DFT results

Task: estimate the PBEsol result for MnNi$_2$Pd$_2$Cu$_3$ (space group #99) (superlattice, 1/1 stacking).
Answer: computed band gap E$_g$ 0.00 eV

Task: estimate the PET-OMat-S (machine-learned potential) result for CoRhPt$_4$ (space group #67) (superlattice, 2/2 stacking).
Answer: volume per atom 14.7 Å³ per atom

Task: estimate the PBEsol result for barium digermanide (space group #164).
Answer: power reflection coefficient at 589 nm 47.35 %, n at 589 nm 3.863, extinction coefficient κ (λ = 589 nm) 2.387, n at 193 nm 0.616 and extinction coefficient κ (λ = 193 nm) 2.049

Q: What does PET-MAD-S 1.6 (machine-learned potential) give for SrMg$_2$Cu (space group #63)?
A: The Voigt–Reuss–Hill shear modulus is 18.19 GPa, the Hill-averaged Young's modulus is 45.94 GPa, the maximum zone-centre vibrational frequency of the computational cell is 238.7 cm^-1, the Poisson's ratio from the Hill-averaged bulk and shear moduli is 0.263, the longitudinal sound velocity v$_l$ (polycrystalline) is 4.156 km/s and the v$_t$ (polycrystal) is 2.357 km/s.

Task: estimate the PBEsol result for ordered KBr$_{0.5}$Cl$_{0.5}$ (space group #123) (superlattice, 1/1 stacking).
Answer: static ε$_r$ 5.7

Task: estimate the PBEsol result for Ba$_3$Ca$_3$S$_5$ (space group #12) (superlattice, 2/2 stacking).
Answer: ΔH$_f$ -1.90 eV atom⁻¹

Task: estimate the MS1 result for ordered PbCd$_{0.5}$Hg$_{0.5}$S$_{1.5}$Se$_{0.5}$ (space group #160) (superlattice, 2/2 stacking) (remark: doubtful: it includes the strain energy of another functional's geometry).
Answer: ΔH$_f$ -0.33 eV atom⁻¹

Task: estimate the SevenNet-0 (machine-learned potential) result for AuAlZn (space group #123) (superlattice, 2/2 stacking).
Answer: Voigt–Reuss–Hill shear modulus 7.44 GPa, Hill-averaged Young's modulus 21.66 GPa, Poisson's ratio from the Hill-averaged bulk and shear moduli 0.455, longitudinal sound velocity v$_l$ (polycrystalline) 3.249 km/s, v$_t$ (polycrystal) 0.934 km/s and Debye temperature derived from elastic moduli 119.3 K